Calculated properties

Si(100)-(2×1)-H with singly H-terminated dimer atoms, reaction Si-H* + InMe3 → Si-InMe2* + CH4 (ligand exchange on a hydrogen-ended surface), 1.18 nm² surface cell | transition-state theory on ωB97M-V//r2SCAN+rVV10 with a CCSD(T) cluster correction (remark: not checked against measurements) | log₁₀ of the rate of crossing the barrier from the gas, per free site, in s⁻¹, at p = 1 Torr and T = 100 °C -11.1 | log₁₀ of the rate of crossing the barrier from the gas, per free site, in s⁻¹, at p = 1 Torr and T = 200 °C -8.8 | log₁₀ of the rate of crossing the barrier from the gas, per free site, in s⁻¹, at p = 1 Torr and T = 300 °C -7.2 | log₁₀ of the rate of crossing the barrier from the gas, per free site, in s⁻¹, at p = 1 Torr and T = 400 °C -6.1 | log10[k(100 °C)/s⁻¹], starting from the adsorbed state -5.2 | log10[k(200 °C)/s⁻¹], starting from the adsorbed state -1.5